Calculated properties

With DFT-r2SCAN, we obtain for Pd₅Ag₂Bi₂ intermetallic (C2/m) an unscreened plasma frequency of 4.47 eV, a Fermi velocity v_F (rms) of 4.96 ×10⁵ m/s, a product of electrical resistivity ρ and carrier mean free path λ of 13.2 ×10⁻¹⁶ Ω m², a plasma frequency along the direction where it is lowest of 4.29 eV, a max. plasma freq. of 4.72 eV and a product of resistivity and electron mean free path along the most favourable axis of 12.3 ×10⁻¹⁶ Ω m².
Calculations on MgGa4 (I4/mmm) with DFT-r2SCAN yield an unscreened plasma frequency of 7.04 eV, a Fermi velocity v_F (rms) of 10.9 ×10⁵ m/s, a product of electrical resistivity ρ and carrier mean free path λ of 11.3 ×10⁻¹⁶ Ω m², a plasma frequency along the direction where it is lowest of 5.00 eV, a max. plasma freq. of 7.86 eV and a product of resistivity and electron mean free path along the most favourable axis of 9.25 ×10⁻¹⁶ Ω m².
With DFT-r2SCAN, we obtain for Mn3Fe (Immm) an unscreened plasma frequency of 2.91 eV, a Fermi velocity v_F (rms) of 2.31 ×10⁵ m/s, a product of electrical resistivity ρ and carrier mean free path λ of 15.2 ×10⁻¹⁶ Ω m², a plasma frequency along the direction where it is lowest of 2.50 eV, a max. plasma freq. of 3.57 eV and a product of resistivity and electron mean free path along the most favourable axis of 10.7 ×10⁻¹⁶ Ω m².
With DFT-r2SCAN, we obtain for Y2Ni4Ga3 (Cmce) an unscreened plasma frequency of 3.37 eV, a Fermi velocity v_F (rms) of 3.51 ×10⁵ m/s, a product of electrical resistivity ρ and carrier mean free path λ of 16.1 ×10⁻¹⁶ Ω m², a plasma frequency along the direction where it is lowest of 3.16 eV, a max. plasma freq. of 3.73 eV and a product of resistivity and electron mean free path along the most favourable axis of 13.6 ×10⁻¹⁶ Ω m².